Calculated properties

We ran transition-state theory on r2SCAN+rVV10 on HfCl4 adsorbed on a full inhibitor layer of trichloro(propyl)silane (bound by Si(nPr)Cl3 → SiC3H7Cl2* + Cl*; 2.0 per nm²), less one molecule per cell, on bare Cu(111) (1.48 nm² cell) (remark: not checked against measurements; with estimated vibrations) and found that its Arrhenius activation energy of molecular desorption (250 °C) is 1.45 eV, its log10 of the prefactor of molecular desorption in s⁻¹ (250 °C) is 16.8, its log10 of the rate constant of molecular desorption in s⁻¹ (150 °C) is -0.5, its log10 of the rate constant of molecular desorption in s⁻¹ (250 °C) is 2.9 and its log10 of the rate constant of molecular desorption in s⁻¹ (350 °C) is 5.1.
We ran transition-state theory on r2SCAN+rVV10 on Si2Cl6 adsorbed on a full inhibitor layer of (dimethylamino)trimethylsilane (bound by SiMe3(NMe2) → SiC5H14N* + ½ H2; 2.0 per nm²), less one molecule per cell, on bare (110) face of tungsten (simulation cell cross-section 1.48 nm²) (remark: not checked against measurements; with estimated vibrations) and found that its Arrhenius activation energy of molecular desorption (400 °C) is 0.76 eV, its log10 of the prefactor of molecular desorption in s⁻¹ (400 °C) is 16.9, its log10 of the rate constant of molecular desorption in s⁻¹ (250 °C) is 9.5, its log10 of the rate constant of molecular desorption in s⁻¹ (400 °C) is 11.2 and its log10 of the rate constant of molecular desorption in s⁻¹ (550 °C) is 12.2.
When Mo(CO)6 adsorbed on a full inhibitor layer of methanesulfonic acid (bound by MeSO3H + OH* → CH3SO3* + H2O; 3.4 per nm²) on a-SiO₂ with an OH site density of 4.1 sites/nm² (simulation cell cross-section 1.45 nm²) is calculated with transition-state theory on ωB97M-V//r2SCAN+rVV10 (remark: not checked against measurements; one patch of a glass that a learned potential made; the slab has a lower form; with estimated vibrations), the Arrhenius activation energy of molecular desorption (250 °C) is 0.56 eV, the log10 of the rate constant of molecular desorption in s⁻¹ (150 °C) is 9.7, the log10 of the rate constant of molecular desorption in s⁻¹ (250 °C) is 11.0 and the log10 of the rate constant of molecular desorption in s⁻¹ (350 °C) is 11.8.
When HfCl4 adsorbed on a full inhibitor layer of (dimethylamino)trimethylsilane (bound by SiMe3(NMe2) → SiC3H9* + C2H6N*; 0.8 per nm²) on bare a-HfO₂ (simulation cell cross-section 1.19 nm²) is calculated with transition-state theory on optB88-vdW//r2SCAN+rVV10 (remark: not checked against measurements; one patch of a glass that a learned potential made; with estimated vibrations), the Arrhenius activation energy of molecular desorption (250 °C) is 2.79 eV, the log10 of the rate constant of molecular desorption in s⁻¹ (150 °C) is -16.2, the log10 of the rate constant of molecular desorption in s⁻¹ (250 °C) is -9.8 and the log10 of the rate constant of molecular desorption in s⁻¹ (350 °C) is -5.5.
When MoCl5 adsorbed on a full inhibitor layer of trichloro(propyl)silane (bound by Si(nPr)Cl3 → SiC3H7Cl2* + Cl*; 1.7 per nm²), less one molecule per cell, on clean TiN(100) (simulation cell cross-section 1.78 nm²) is calculated with transition-state theory on r2SCAN+rVV10 (remark: not checked against measurements; its electronic state is in doubt; with estimated vibrations), the Arrhenius activation energy of molecular desorption (400 °C) is 5.69 eV, the log10 of the prefactor of molecular desorption in s⁻¹ (400 °C) is 19.3, the log10 of the rate constant of molecular desorption in s⁻¹ (250 °C) is -35.5, the log10 of the rate constant of molecular desorption in s⁻¹ (400 °C) is -23.3 and the log10 of the rate constant of molecular desorption in s⁻¹ (550 °C) is -15.6.
When tricarbonyl(trimethylenemethane)ruthenium adsorbed on amorphous Si₃N₄ with surface densities of 4.3 NH₂ and 4.3 NH per nm² (simulation cell cross-section 1.16 nm²) is calculated with transition-state theory on optB88-vdW//r2SCAN+rVV10 (remark: not checked against measurements; one patch of a glass that a learned potential made; the slab has a lower form), the Arrhenius activation energy of molecular desorption (250 °C) is 0.66 eV, the log10 of the rate constant of molecular desorption in s⁻¹ (150 °C) is 9.1, the log10 of the rate constant of molecular desorption in s⁻¹ (250 °C) is 10.6, the log10 of the rate constant of molecular desorption in s⁻¹ (350 °C) is 11.7 and the log10 of the rate constant of molecular desorption in s⁻¹ (450 °C) is 12.4.
We ran transition-state theory on rev-vdW-DF2//r2SCAN+rVV10 on bis(cyclopentadienyl)dihydridomolybdenum adsorbed on a full inhibitor layer of (dimethylamino)trimethylsilane (bound by SiMe3(NMe2) → SiC5H14N* + ½ H2; 2.0 per nm²) on bare Mo(110) (1.54 nm² cell) (remark: not checked against measurements; it binds more strongly between the inhibitors; rates may be too high at low temperature; with estimated vibrations) and found that its Arrhenius activation energy of molecular desorption (250 °C) is 0.45 eV, its log10 of the rate constant of molecular desorption in s⁻¹ (150 °C) is 11.6 and its log10 of the rate constant of molecular desorption in s⁻¹ (250 °C) is 12.7.
We ran transition-state theory on rev-vdW-DF2//r2SCAN+rVV10 on tetrakis(dimethylamido)hafnium adsorbed on a full inhibitor layer of trichloro(propyl)silane (bound by Si(nPr)Cl3 → SiC3H7Cl* + 2 Cl*; 1.3 per nm²), less one molecule per cell, on bare Ru(0001) (1.57 nm² cell) (remark: not checked against measurements; the inhibitors move aside, over an unknown barrier; with estimated vibrations) and found that its Arrhenius activation energy of molecular desorption (250 °C) is 3.32 eV, its log10 of the rate constant of molecular desorption in s⁻¹ (150 °C) is -16.0, its log10 of the rate constant of molecular desorption in s⁻¹ (250 °C) is -8.5 and its log10 of the rate constant of molecular desorption in s⁻¹ (350 °C) is -3.3.
When bis(ethylbenzene)molybdenum adsorbed on a-Al₂O₃ with an OH site density of 7.2 sites/nm² (simulation cell cross-section 2.22 nm²) is calculated with transition-state theory on r2SCAN+rVV10 (remark: not checked against measurements; one patch of a glass that a learned potential made; the slab has a lower form), the Arrhenius activation energy of molecular desorption (250 °C) is 1.02 eV, the log10 of the prefactor of molecular desorption in s⁻¹ (250 °C) is 18.2, the log10 of the rate constant of molecular desorption in s⁻¹ (150 °C) is 6.0, the log10 of the rate constant of molecular desorption in s⁻¹ (250 °C) is 8.3, the log10 of the rate constant of molecular desorption in s⁻¹ (350 °C) is 9.9 and the log10 of the rate constant of molecular desorption in s⁻¹ (450 °C) is 11.0.
We ran transition-state theory on r2SCAN+rVV10 on (dimethylamino)trimethylsilane adsorbed on bare (111) face of platinum (simulation cell cross-section 1.07 nm²) (remark: its electronic state is in doubt) and found that its Arrhenius activation energy of molecular desorption (250 °C) is 1.48 eV, its log10 of the prefactor of molecular desorption in s⁻¹ (250 °C) is 18.6, its log10 of the rate constant of molecular desorption in s⁻¹ (150 °C) is 1.0, its log10 of the rate constant of molecular desorption in s⁻¹ (250 °C) is 4.4, its log10 of the rate constant of molecular desorption in s⁻¹ (350 °C) is 6.6 and its log10 of the rate constant of molecular desorption in s⁻¹ (450 °C) is 8.3.
We ran transition-state theory on rev-vdW-DF2//r2SCAN+rVV10 on tetrakis(dimethylamido)hafnium adsorbed on disordered RuO₂ layer on Ru(0001), with 3.8 OH per nm² (a model of ruthenium's native oxide) (simulation cell cross-section 1.57 nm²) (remark: not checked against measurements; a structure isn't fully relaxed; includes a change of the surface's moments; includes a rearrangement of the surface; its electronic state is in doubt; one patch of a glass that a learned potential made) and found that its Arrhenius activation energy of molecular desorption (250 °C) is 2.85 eV, its log10 of the rate constant of molecular desorption in s⁻¹ (150 °C) is -11.3, its log10 of the rate constant of molecular desorption in s⁻¹ (250 °C) is -4.8, its log10 of the rate constant of molecular desorption in s⁻¹ (350 °C) is -0.4 and its log10 of the rate constant of molecular desorption in s⁻¹ (450 °C) is 2.8.
We ran transition-state theory on r2SCAN+rVV10 on MoCl5 adsorbed on a full inhibitor layer of (dimethylamino)trimethylsilane (bound by SiMe3(NMe2) + H* → SiC3H9* + C2H7N; 3.4 per nm²), less one molecule per cell, on a-TiO₂ with an OH site density of 4.1 sites/nm² (simulation cell cross-section 1.46 nm²) (remark: not checked against measurements; one patch of a glass that a learned potential made; with estimated vibrations) and found that its Arrhenius activation energy of molecular desorption (400 °C) is 0.85 eV, its log10 of the prefactor of molecular desorption in s⁻¹ (400 °C) is 18.6, its log10 of the rate constant of molecular desorption in s⁻¹ (250 °C) is 10.4 and its log10 of the rate constant of molecular desorption in s⁻¹ (400 °C) is 12.2.
We ran transition-state theory on rev-vdW-DF2//r2SCAN+rVV10 on MoO2Cl2 adsorbed on a full inhibitor layer of bis(dimethylamino)dimethylsilane (bound by SiMe2(NMe2)2 + H* → SiC4H12N* + C2H7N; 2.3 per nm²), less one molecule per cell, on hydroxylated m-ZrO₂(1̄11) with 4.5 bridging OH/nm² (simulation cell cross-section 1.33 nm²) (remark: not checked against measurements; with estimated vibrations) and found that its Arrhenius activation energy of molecular desorption (400 °C) is 2.28 eV, its log10 of the rate constant of molecular desorption in s⁻¹ (250 °C) is -3.3, its log10 of the rate constant of molecular desorption in s⁻¹ (400 °C) is 1.6 and its log10 of the rate constant of molecular desorption in s⁻¹ (550 °C) is 4.7.
When dicarbonyl(cyclopentadienyl)(ethyl)ruthenium adsorbed on Cu2O(100) with 5.6 bridging OH per nm² (a model of copper's native oxide) (1.43 nm² cell) is calculated with transition-state theory on optB88-vdW//r2SCAN+rVV10 (remark: not checked against measurements), the Arrhenius activation energy of molecular desorption (250 °C) is 0.74 eV, the log10 of the rate constant of molecular desorption in s⁻¹ (150 °C) is 8.8, the log10 of the rate constant of molecular desorption in s⁻¹ (250 °C) is 10.5, the log10 of the rate constant of molecular desorption in s⁻¹ (350 °C) is 11.7 and the log10 of the rate constant of molecular desorption in s⁻¹ (450 °C) is 12.5.
We ran transition-state theory on HSE06-D3(BJ)//r2SCAN+rVV10 on MoO2Cl2 adsorbed on a full inhibitor layer of butanethiol (bound by BuSH + OH* → C4H9S* + H2O; 4.1 per nm²) on amorphous WO₃ with 4.1 OH/nm² (model of the native oxide on W) (simulation cell cross-section 1.46 nm²) (remark: not checked against measurements; one patch of a glass that a learned potential made; with estimated vibrations) and found that its Arrhenius activation energy of molecular desorption (400 °C) is 0.84 eV, its log10 of the rate constant of molecular desorption in s⁻¹ (250 °C) is 9.6, its log10 of the rate constant of molecular desorption in s⁻¹ (400 °C) is 11.4 and its log10 of the rate constant of molecular desorption in s⁻¹ (550 °C) is 12.6.
When tetrakis(dimethylamido)hafnium adsorbed on native oxide of molybdenum, modeled as amorphous MoO₃ with 4.1 OH per nm² (simulation cell cross-section 1.46 nm²) is calculated with transition-state theory on r2SCAN+rVV10 (remark: not checked against measurements; an electron probably moves on adsorption; one patch of a glass that a learned potential made), the Arrhenius activation energy of molecular desorption (250 °C) is 2.07 eV, the log10 of the prefactor of molecular desorption in s⁻¹ (250 °C) is 20.4, the log10 of the rate constant of molecular desorption in s⁻¹ (150 °C) is -4.3, the log10 of the rate constant of molecular desorption in s⁻¹ (250 °C) is 0.5, the log10 of the rate constant of molecular desorption in s⁻¹ (350 °C) is 3.7 and the log10 of the rate constant of molecular desorption in s⁻¹ (450 °C) is 5.9.